DFT results

Q: What does PBEsol give for Mg2La8In [C2/m]?
A: The volume is 32 Å3/atom.

Q: What does mBEEF give for a neutral Ti vacancy (site 2 of 2) in TiNbC [R3m] (24-atom cell)?
A: The density of electronic states g(E) within roughly 0.4 eV on either side of the Fermi level is 0.600 states/eV per atom.

Task: estimate the mBEEF result for V substituting for Zr in MgZrF6 [Fm-3m] (1 in 4).
Answer: total spin moment per cell 1 μ_B and maximum local spin moment 1.050 μ_B

Q: What does PBEsol give for the (100) surface of W-Mo compound W6Mo [I4/mmm] (7.9 Å slab) (remark: doubtful: this method may have relaxed the cell to another structure than the given one)?
A: The workfunction is 4.2 eV.

Task: estimate the r2SCAN result for the neutral Ca vacancy (V_Ca) in CaGeO3 [R-3] (40 atoms/cell).
Answer: avg. 1NN radial relaxation around the defect (+ outward, − inward) 0.018 Å and maximum displacement of a host atom from its unrelaxed position 0.383 Å

Task: estimate the PBEsol result for the (11-20) surface of YAuSi (yttrium gold silicide) [P-6m2] (8.5 Å slab).
Answer: density of electronic states g(E) within roughly 0.2 eV on either side of the Fermi level 0.685 states/eV per atom

Task: estimate the r2SCAN result for the neutral Pt vacancy (V_Pt) (site 1 of 3) in Ca-Pt-Au-Sn compound Ca2Pt4AuSn3 [P-4m2] (30 atoms/cell).
Answer: avg. 1NN radial relaxation around the defect (+ outward, − inward) -0.118 Å and maximum displacement of a host atom from its unrelaxed position 0.273 Å

Q: What does r2SCAN+D3(BJ) give for a neutral O vacancy in NbOBrI2 [C2] (30-atom cell)?
A: The total spin moment per cell is 2 μ_B.

Q: What does r2SCAN give for the neutral B vacancy (V_B) in MgRh2PdB (magnesium rhodium palladium boride) [P4/mmm] (30 atoms/cell)?
A: The avg. 1NN radial relaxation around the defect (+ outward, − inward) is -0.088 Å and the maximum displacement of a host atom from its unrelaxed position is 0.225 Å.

Task: estimate the MS-B86bl result for the neutral Nb vacancy (V_Nb) in ZrTa2NbN4 (zirconium tantalum niobium nitride) [P-6m2] (32 atoms/cell).
Answer: density of electronic states g(E) within roughly 0.4 eV on either side of the Fermi level 0.330 states/eV per atom

Task: estimate the r2SCAN result for BaCoO8Sr3Ti [Amm2].
Answer: maximum local spin moment 0.826 μ_B

Task: estimate the PBEsol result for La substituting for Pu (La_Pu) in PuGe3 (plutonium germanide) [P4/mmm] (1 of 8 replaced).
Answer: ΔE_sub 0.5 eV

Task: estimate the mBEEF result for V substituting for In (6-fold site) in In3S4 [I41/amd] (1 in 12) (remark: doubtful: it includes the strain energy of another functional's geometry).
Answer: ΔE_sub -2.0 eV

Task: estimate the r2SCAN+rVV10 result for a neutral K self-interstitial (K_i) in KCr5S8 (potassium chromium sulfide) [C2/m] (28 atoms/cell) (remark: not the ground state).
Answer: total spin moment per cell 31 μ_B and maximum local spin moment 2.992 μ_B

Task: estimate the rMS-RPBEl result for a 2D slab of Ta2Se (tantalum selenide) [P4/nmm] (thickness of 2 layers).
Answer: workfunction 3.5 eV

Task: estimate the PBEsol result for Sr substituting for Ba (Sr_Ba) in Ba-Au-Al compound Ba3Au4Al4 [I-42m] (1 of 9 replaced).
Answer: ΔE_sub -0.1 eV

Task: estimate the r2SCAN result for Sn8Ge3Si5 [Pm].
Answer: cell parameter a 8.585 Å, b lattice parameter 4.244 Å and lattice parameter c 12.82 Å

Task: estimate the GAM result for the (10-11) surface of CaMg6Zn6 [P6/mmm] (8.4 Å film) (remark: doubtful).
Answer: density of electronic states g(E) within roughly 0.2 eV on either side of the Fermi level 0.398 states/eV per atom

Task: estimate the N12 result for Ge substituting for Sn (Ge_Sn) in Rh-Sn compound RhSn2 [I4/mcm] (1 of 16 replaced) (remark: doubtful: it includes the strain energy of another functional's geometry).
Answer: ΔE_sub 0.4 eV

Task: estimate the r2SCAN result for the neutral B vacancy (V_B) (site 2 of 2) in CaCr2B6 (calcium chromium boride) [Immm] (vs. pure elements, 27 atoms/cell).
Answer: E_form 2.4 eV

Q: What does PBEsol give for Fe substituting for Ge (Fe_Ge) in ilmenite-type GeO3Zn (1 of 8 replaced) (remark: doubtful)?
A: The ΔE_sub is 1.9 eV.

Task: estimate the HSE06 result for Au substituting for Al (Au_Al) (site 1 of 2) in SrAl4O7 (strontium aluminum oxide) [C2/c] (1 of 8 replaced).
Answer: ΔE_sub 9.7 eV

Task: estimate the r2SCAN result for PtPd3Al3Si (platinum palladium aluminum silicide) [R3].
Answer: density of electronic states g(E) within roughly 0.4 eV on either side of the Fermi level 0.250 states/eV per atom

Q: What does PET-MAD-S 1.6 (machine-learned potential) give for As4Cd2GePb [Fmm2]?
A: The volume is 28 Å3/atom.

Task: estimate the PBEsol result for the neutral Zn vacancy (V_Zn) (site 1 of 3) in Cu-Zn-In compound Cu6Zn6In [C2/m] (26 atoms/cell).
Answer: density of electronic states g(E) within roughly 0.4 eV on either side of the Fermi level 0.272 states/eV per atom

Q: What does mBEEF give for the (110) surface of laurionite-type HIOSr (9.2 Å slab)?
A: The E_vac − E_VBM is 6.3 eV.

Task: estimate the TASK result for substitutional Pd (Pd_Fe) in bcc Fe [Im-3m] (1 of 32 replaced).
Answer: density of electronic states g(E) within roughly 0.4 eV on either side of the Fermi level 0.691 states/eV per atom, spin polarization near the Fermi level -66.82 %, total spin moment per cell 87.12 μ_B and maximum local spin moment 2.911 μ_B

Task: estimate the BLYP result for P4Se3TeY4 [Cm] (remark: doubtful: it includes the strain energy of another functional's geometry).
Answer: E_mix (ref. YPSe and YPTe, both P21/m) 21.08 meV atom⁻¹

Task: estimate the r2SCAN+rVV10 result for the (001) surface of Ir-Al compound Ir5Al6 [Immm] (12.7 Å slab).
Answer: workfunction 4.8 eV

Task: estimate the PBEsol result for the Ru-Co-In compound RuCo4In3 [P4/mmm].
Answer: net magnetic moment μ 0.5 μB/atom

Task: estimate the optB88-vdW result for Sc substituting for Bi (Sc_Bi) (6-fold site) in laitakarite (Bi4Se3) [R-3m] (1 of 16 replaced) (remark: doubtful: it includes the strain energy of another functional's geometry).
Answer: ΔE_sub -2.9 eV

Q: What does r2SCAN give for the (100) surface of Ta-V-Fe compound Ta6VFe [I4/mmm] (6.7 Å slab)?
A: The workfunction is 4.8 eV.